First-principles data

Compound & Case & Functional & Remark & Result \\
\hline
amorphous Ga-Zn oxide (Ga:Zn = 2:1) & Ga atom (neighbours O at 1.85, 1.86, 1.99, 2.02 and 2.05 Å; nearest metal Ga at 2.72 Å; 2.43 Å from the defect) at an O vacancy (charge +1; the missing O was bonded to 2 Ga and 1 Zn; nearest metals Ga at 1.9 Å, Zn at 2.3 Å, Ga at 2.4 Å, Ga at 2.9 Å and Ga at 3.3 Å) & DFT (r2SCAN) & a learned potential made the glass; this form is never the stable one in HSE06 & net s spin on the atom (in its PAW sphere) 0.003 electrons; net p spin on the atom (in its PAW sphere) 0.003 electrons; net d spin on the atom (in its PAW sphere) 0.002 electrons \\
the gas-phase reaction AlMe2Br → AlMe2 + Br & - & ωB97M(2)//PBE0-D3(BJ) & not checked against measurements & bond dissociation enthalpy at 298 K 446.7 kJ/mol \\